Formula; Symmetry; System; Functional; Remark; Relative energy E_rel vs. the NiAs-type polymorph [meV atom⁻¹]
ScTe (scandium monotelluride); Fm-3m, no. 225; -; PET-OMAD-S (machine-learned potential); -; 43.31
MoN; I4/mmm; -; SCAN; doubtful: it includes the strain energy of another functional's geometry; 217.9
ZrN (zirconium nitride); P6_3/mmc, no. 194; started as wurtzite; PET-OMAD-S (machine-learned potential); -; -171.2
ZB gallium arsenide; -; -; DFT (r2SCAN); doubtful: it includes the strain energy of another functional's geometry; -439.1
wurtzite chromium(II) selenide; -; -; DFT-LDA; doubtful: it includes the strain energy of another functional's geometry; 232.2